{"compound": "CoMoNbTi", "space_group": "F-43m, no. 216", "method": "r2SCAN", "remark": "doubtful", "average electron speed at the Fermi level [10⁵ m/s]": 3.623}
{"compound": "Sc2NiAl", "space_group": "P4/mmm", "system": "on the lattice of Sc2NiIn", "method": "MS0", "remark": "doubtful", "average electron speed at the Fermi level [10⁵ m/s]": 4.771}
{"compound": "Mg2PdNi", "space_group": "P4/mmm", "method": "HISS", "remark": "doubtful", "average electron speed at the Fermi level [10⁵ m/s]": 7.616}
{"compound": "ScLaCa2", "space_group": "P4mm, no. 99", "method": "LDA", "remark": "doubtful", "average electron speed at the Fermi level [10⁵ m/s]": 1.596}
{"compound": "PtTe2 (platinum ditelluride)", "space_group": "P-3m1, no. 164", "method": "vdW-DF2", "remark": "doubtful", "average electron speed at the Fermi level [10⁵ m/s]": 4.358}
{"compound": "InAuSc2", "space_group": "P4/mmm, no. 123", "system": "at a pressure of 0.5 GPa", "method": "TASK", "remark": "doubtful", "average electron speed at the Fermi level [10⁵ m/s]": 4.761}
{"compound": "RuLa", "space_group": "P63/mmc, no. 194", "method": "rSCAN", "average electron speed at the Fermi level [10⁵ m/s]": 6.277}
{"compound": "TaHfSi2", "space_group": "P4/mmm, no. 123", "system": "fixed HfTaAl2 cell", "method": "PBEsol", "remark": "doubtful", "average electron speed at the Fermi level [10⁵ m/s]": 4.991}
{"compound": "Ga2CuRu", "space_group": "P4/mmm, no. 123", "system": "fixed RuIrGa2 cell", "method": "MS1", "remark": "doubtful", "average electron speed at the Fermi level [10⁵ m/s]": 5.977}
{"compound": "CuSr2", "space_group": "Fm-3m, no. 225", "method": "HSE06", "average electron speed at the Fermi level [10⁵ m/s]": 5.258}
{"compound": "Y2TeSe", "space_group": "R3m", "system": "-0.75% uniaxial strain along [11-20]", "method": "r2SCAN", "remark": "doubtful", "average electron speed at the Fermi level [10⁵ m/s]": 2.936}
{"compound": "RuMnNb2", "space_group": "Fm-3m, no. 225", "method": "LDA", "average electron speed at the Fermi level [10⁵ m/s]": 3.162}